Calculated properties

r2SCAN+rVV10 run on (NH4)2Nd2(CO3)(C2O4)3·2H2O (P-1, #2) (remark: 4f levels left out) finished: E_hull = 29 meV/atom, density = 2.88 g/cm^3
r2SCAN run on Ca3PdAs2 (Pnma, #62) finished: volume per atom = 24.1 A^3/atom
r2SCAN run on Y2GaSbO7 (Imma, #74) finished: elastic constant C44 = 88.9 GPa, elastic constant C55 = 105 GPa, elastic constant C66 = 116 GPa
r2SCAN + spin-orbit coupling run on Cd3PtO2(BO3)2 (C2/m, #12) finished: spin-splitting energy ΔE (VB) = 0.00 meV, valence-band spin-splitting coefficient α = 0.00 eV Å, CB spin splitting = 0.00 meV, conduction-band spin-splitting coefficient α = 0.00 eV Å